First-principles data

Al on Hf's site near the interface of monoclinic HfO2(001) on amorphous SiO2, 0.6 Å into monoclinic HfO2 from interface 2, site bonded to 7 O by r2SCAN (remark: one site in one model; the same calculation in HSE06 missed its lab check) => Fermi level above the monoclinic HfO2 VBM at which charge states 0 and -1 have equal formation energy 0.46 eV